Calculations on a defect pair of a W atom occupying a Hf lattice site and a Sn atom occupying a Hf lattice site in baddeleyite-type HfO$_{2}$ with HSE06 (remark: some electrons of W_Hf(-3) may be the host's own) yield a binding energy (positive if they attract) (Fermi level at the conduction band's bottom) of -0.68 eV.
With HSE06, we obtain for a defect pair of a N atom occupying an O lattice site and an Al atom occupying a Si lattice site in zircon-type ZrSiO$_{4}$ (remark: the host may rearrange around Al_Si–N_O(+2)) a metastable transition level above valence band (+2/+1) of 2.88 eV and a metastable transition level below conduction band (+2/+1) of 3.57 eV.
Calculations on Ni$_{5}$AsTe$_{2}$ [No. 139] with r2SCAN+rVV10 yield a states at Fermi level with spin-orbit coupling of 0.65 per eV per atom.
In experiments on PbTiO3 (P4mm), the ionisation energy is 6.9 eV (valence band maximum relative to vacuum). Calculations on a (100)-oriented surface of PbTiO$_{3}$ [No. 13] (a half layer of Pb termination above O, from the bulk band edges) with HSE06 yield an ionization energy of 5.48 eV.
Calculations on a (001)-oriented surface of FeI$_{2}$ [No. 12] (I termination above Fe) with r2SCAN+U+rVV10 yield a moment within spheres of topmost atoms (Fe) of 3.63 μB.
With r²SCAN, we obtain for a neutral Ni vacancy in ZrNiH3 [Cmcm] (Ni-rich) a unrelaxed formation energy of 1.38 eV and a change of net moment of 0.0 μB.
Calculations on a S atom occupying an O lattice site in Au$_{2}$(SeO$_{3}$)$_{2}$(SeO$_{4}$) [No. 36] (8b (0.08, 0.04, 0.18), μ$_{i}$ set by the competing phases the host would decompose into) with r2SCAN+rVV10 with HSE06 band edges yield a formation energy with Fermi level in mid gap of 6.81 eV.
With r²SCAN, we obtain for a (001)-oriented surface of ordered W$_{0.5}$Mo$_{0.5}$ [No. 129] (a half layer of Mo termination above WMo) a work function of 2.94 eV.
Calculations on Hf on Si's site next to interstitial Cu in alpha-quartz SiO2 [P3221] with PBE0 yield a transition level above valence band (+2/+1) of 1.81 eV.
With r²SCAN, we obtain for a (010)-oriented surface of KNaCuSi$_{4}$O$_{10}$ [No. 2] (O termination above O) an outer atoms move out from slab middle (O) of 0.00 Å.
With r²SCAN, we obtain for a (001)-oriented surface of TaNb$_{2}$Mo$_{3}$ [No. 123] (Mo termination above Ta) a work function of 3.80 eV.
Calculations on diffusion of interstitial Mg in 3C-SiC (+2 charge state) with CCSD(T) embedded in RPA+ (remark: this method missed its lab check) yield a migration barrier (in all three dimensions) of 2.65 eV.
Calculations on a P vacancy in Sr$_{3}$Al$_{2}$P$_{4}$ [No. 15] (8f (0.16, 0.08, 0.58), growth conditions giving the lowest defect formation energy) with r2SCAN with HSE06 band edges yield a formation energy with Fermi level at valence band top (charge +3) of -0.44 eV, a formation energy with Fermi level at valence band top (charge +2) of -0.19 eV, a formation energy with Fermi level at valence band top (charge +1) of 0.30 eV, a formation energy with Fermi level at valence band top (charge 0) of 1.78 eV and a formation energy with Fermi level at valence band top (charge -1) of 3.54 eV.
With r²SCAN, we obtain for a (001)-oriented surface of KGaCr$_{2}$O$_{8}$ [No. 12] (a half layer of K termination above O) a filled surface states above valence top of 0.15 eV and a tensile surface stress averaged over directions of -0.2 N/m.
With DD-RSH-CAM, we obtain for a Li atom occupying a Mg lattice site in MgGeN$_{2}$ [No. 122] (remark: further charges may be stable) a transition level above valence band (0/-1) of 1.51 eV and a transition level below conduction band (0/-1) of 3.10 eV.
With r²SCAN, we obtain for a (100)-oriented surface of half-Heusler ScPdSb [No. 216] (ScSb termination above Pd) a work function of 3.51 eV.
With HSE06, we obtain for a defect pair of a B-on-N antisite and an Al atom occupying a B lattice site in h-BN (remark: Al_B–B_N(+4) may not be converged) a net spin moment (charge +4) of 0 μB.
With r²SCAN, we obtain for a (110)-oriented surface of CuAlTeSe [No. 9] (Cu termination above Te and Cu and, on the other side, Te termination above Al) a mean surface energy of 0.42 J/m² and a mean tensile surface stress averaged over directions of 0.4 N/m.
With r2SCAN+rVV10, we obtain for a configurationally random alloy of GaTe$_{1-x}$S$_{x}$ (x = 0.636) [No. 194] a volume of 25.2 Å³ per atom.
Calculations on the (010) surface of ZrMo2O8 [Pmn21] (ending in half a plane of O over O, Mo, 2 O, Zr, half a plane of O and O, from the bulk band edges) with HSE06 yield an ionization energy of 11.15 eV.
Calculations on a (100)-oriented monoclinic Ba3Cu2Er2O10Pt surface [C2/m, #12] (top layer ErO2, then O, from the bulk band edges) with HSE06 (remark: 4f levels left out) yield an electron affinity of 1.00 eV.
Calculations on the (101) surface of Ca11Bi10 [I4/mmm] (ending in half a plane of Ca over 2 Bi) with r2SCAN+rVV10 yield a work function of 3.81 eV.
With r2SCAN with HSE06 band edges, we obtain for a Ta-on-Ho antisite in fergusonite HoTaO$_{4}$ [No. 15] (remark: further charges may be stable) a unpaired electrons outside 4f shells (charge +2) of 0.00, a unpaired electrons outside 4f shells (charge +1) of 1, a unpaired electrons outside 4f shells (charge -1) of 1, a unpaired electrons outside 4f shells (charge -2) of 2 and a unpaired electrons outside 4f shells (charge -4) of 0.00.
With r2SCAN with HSE06 band edges, we obtain for a Co atom occupying a Mg lattice site in Ba$_{2}$MgC$_{6}$O$_{6}$N$_{6}$ [No. 148] an emission width at 300 K (electron capture at charge +1) of 0.67 eV.
With r2SCAN with HSE06 band edges, we obtain for a Rh-on-Cu antisite in delafossite CuRhO$_{2}$ (growth conditions most conducive to defect formation) (remark: further charges may be stable) a formation energy with Fermi level in mid gap of 1.15 eV.
Calculations on a Na atom occupying a Sr lattice site in Sr(OH)$_{2}$ [No. 62] with r2SCAN with HSE06 band edges (remark: further charges may be stable) yield a unpaired electrons (charge 0) of 1 and a unpaired electrons (charge -1) of 0.00.
With r2SCAN with HSE06 band edges, we obtain for a S vacancy in Mg$_{2}$CdS$_{3}$ [No. 43] (16b (0.01, 0.08, 0.88)) (remark: further charges may be stable) an emission width at 300 K (hole capture at charge +1) of 0.60 eV.
Calculations on F on Se's site in HgZnSe2 [I-42d] (in the growth that favours it most) with r2SCAN+rVV10 with HSE06 band edges (remark: further charges may be stable) yield a formation energy with Fermi level in mid gap of 0.77 eV.
With r2SCAN with HSE06 band edges, we obtain for a Zr vacancy in Zr$_{5}$Ti$_{7}$O$_{24}$ [No. 7] (Wyckoff position 2a (0.78, 0.25, 0.72)) a unpaired electrons (charge +4) of 0.00, a unpaired electrons (charge +3) of 1, a unpaired electrons (charge +2) of 0.00, a unpaired electrons (charge 0) of 0.00, a unpaired electrons (charge -2) of 0.00 and a unpaired electrons (charge -4) of 0.00.
Calculations on a (100)-oriented surface of NbPtB [No. 63] (NbPtB termination above NbPtB) with r²SCAN yield an outer atoms move out from slab middle (Nb) of -0.19 Å, an outer atoms move out from slab middle (Pt) of 0.01 Å and an outer atoms move out from slab middle (B) of -0.16 Å.
With r2SCAN+rVV10, we obtain for a (0001)-oriented surface of BaAgSb [No. 194] (a half layer of Ba termination above AgSb, from the bulk band edges) (remark: The ionisation energy lies outside the usual range, so it may be wrong) an ionization energy of 1.21 eV.
With r2SCAN+U, we obtain for a (010)-oriented surface of TaVO$_{4}$ [No. 12] (TaVO$_{4}$ termination above TaVO$_{4}$, from the bulk band edges) an ionization energy of 5.24 eV.